Simulation summary

Q: What does GGA-PBEsol give for FeZn6 [Fm-3m] (+2% biaxial strain in the (111) plane)?
A: The lattice constant a is 7.398 Å, the density is 7.355 g/cm³, the mean distance to the nearest neighbour is 2.589 Å, the shortest distance from Zn to its first shell of neighbours is 2.589 Å, the longest distance from Zn to its first shell of neighbours is 2.642 Å and the strain normal to the (111) plane is -1.118 %.

Q: What does HSE give for NaLiSc2S4 [P3m1, #156]?
A: The lattice constant a is 3.709 Å, the lattice constant c is 25.84 Å, the density is 2.676 g/cm³, the mean distance to the nearest neighbour is 2.629 Å, the shortest distance from Sc to its first shell of neighbours is 2.579 Å and the longest distance from Sc to its first shell of neighbours is 2.591 Å.